* Ag2 Cd1 Mg1 [Fm-3m, no. 225]: RPBE + Boltzmann transport (remark: the same calculation in r2SCAN missed its lab check) electron mean free path at 295 K, as ρλ over the phonon-limited resistivity 18.3 nm, current-weighted electron mean free path at 295 K 19.1 nm